According to LDA, a neutral Ag-on-Y antisite (Ag_Y) in Ga9AgY2 (P4/mmm) (24 atoms/cell) has a density of states within about 0.4 eV of the Fermi level of 0.369 states/eV per atom.
At the r²SCAN level, a neutral Ba interstitial in BaCoSi (P4/nmm) (24-atom cell) shows a density of states within about 0.4 eV of the Fermi level of 0.583 states/eV per atom, a spin polarisation near the Fermi level of -4.44 % and a largest spin moment on one atom of 0.388 μB.
According to r²SCAN, CaLaIr4AsP3 (Imm2) has a density of states within about 0.4 eV of the Fermi level of 0.406 states/eV per atom.
According to PBEsol, a neutral Ni-on-Pd antisite (Ni_Pd) in Ni4PdW (F-43m) (24 atoms/cell) has a density of states within about 0.4 eV of the Fermi level of 0.853 states/eV per atom.
At the r²SCAN+D4 level, Ag3Zn4Al2 (C2/m) shows a density of states within about 0.4 eV of the Fermi level of 0.292 states/eV per atom.
At the r²SCAN+rVV10 level, a neutral Pt vacancy (next to 3 Ni and 9 Pt) in Pt3Ni (P-6m2) (36-atom cell) (remark: doubtful: the cells may be in different spin or electronic states, so their differences needn't come from the stated change) shows a density of states within about 0.4 eV of the Fermi level of 0.979 states/eV per atom, a spin polarisation near the Fermi level of -25.26 %, a net spin moment of the cell of 16.03 μB and a largest spin moment on one atom of 1.205 μB.
At the PBEsol level, Ni substituting for Rh (Ni_Rh) in RhNbZr2 (P4/mmm) (site fraction 1/8) shows a density of states within about 0.4 eV of the Fermi level of 0.967 states/eV per atom.
According to LDA, a neutral Mo-on-Ta antisite (Mo_Ta) (next to 4 Mo and 4 Ta) in MoTa3 (Fm-3m) (32 atoms/cell) has a density of states within about 0.4 eV of the Fermi level of 1.062 states/eV per atom.
According to optB88-vdW, Zr4Zn2ON (Amm2) has a density of states within about 0.4 eV of the Fermi level of 0.516 states/eV per atom.
At the PBEsol level, SnZr2 (Pnma) shows a density of states within about 0.4 eV of the Fermi level of 0.867 states/eV per atom, a shear modulus (Hill average) of 53.32 GPa, a Young's modulus (Hill average) of 138.6 GPa, a Poisson's ratio (Hill average) of 0.300, a longitudinal speed of sound in a polycrystal of 4.918 km/s and a transverse speed of sound in a polycrystal of 2.630 km/s.
According to r²SCAN, Zr substituting for Nb in Li3LaNb4O12 (Im-3) (1 in 8) has a density of states within about 0.4 eV of the Fermi level of 0.181 states/eV per atom.
At the EV93 level, LaIr2Ge2 (P4/nmm) shows a density of states within about 0.4 eV of the Fermi level of 0.523 states/eV per atom.